Simulation summary

When the band of the antisymmetric C-H stretch of CH3 bonded to In (4 modes per cell) at the reacting site after the step O-H* + InMe3 → O-InMe2* + CH4 on HfO$_2$($\bar{1}$11) (monoclinic, hydroxylated, terminal OH 2.3/nm², bridging OH 2.3/nm²) (1.3 nm² cell) is calculated with r2SCAN+rVV10 (remark: the product may have lower forms), the mean bond length ⟨r⟩ of the stretching bonds is 1.092 Å.